DFT results

- Nb2PS10 (space group P21212), (021) surface, ending in P over S, S and 8 S, from the bulk band edges: r2SCAN+rVV10 valence band maximum below the vacuum level 5.57 eV
- ordered Mg$_{0.5}$Hg$_{0.5}$SnP$_{2}$ (space group #82), $\mathrm{La_{Hg}}$: r2SCAN+rVV10 with HSE06 band edges (+/0) charge transition level above the VBM 1.34 eV, (+/0) charge transition level below the CBM 0.01 eV
- YPtSi (space group #62), (100) surface, half a plane of Y termination above Si, Pt, Pt, Si and 2 Y: r2SCAN Δz of surface Y (positive away from the slab center) -0.27 Å
- Mg2(SeO3)F2 (space group Pnma), F on O's site, site 4c at 0.16 0.25 0.1: r2SCAN with HSE06 band edges number of unpaired spins in charge state +1 0.00, number of unpaired spins in charge state 0 1, number of unpaired spins in charge state -1 0.00